DFT results

When SiCl3 adsorbed on Ni-terminated δ-Ni2Si(100) (axes b < a < c) precovered with 13.4 Si per nm² (1.05 nm² cell) is calculated with rev-vdW-DF2 (remark: the surface itself rearranges), the shortest bond from adsorbate Si to surface Si is 2.35 Å and the longest Cl-Si bond length within the adsorbate is 2.08 Å. When SiH2CH3/Si-terminated Mo3Si(110) with an Cl precoverage of 8.9 nm⁻² (A = 1.35 nm²) is calculated with rev-vdW-DF2 (remark: the layer rearranges into a higher form than its reference, and a lower one may exist), the shortest bond from adsorbate Si to surface Si is 2.32 Å, the shortest bond from adsorbate Si to surface Mo is 2.90 Å, the shortest bond from adsorbate H to surface Mo is 1.91 Å, the longest C-H bond length within the adsorbate is 1.10 Å, the C-Si bond length within the adsorbate is 1.86 Å and the longest Si-H bond length within the adsorbate is 1.60 Å.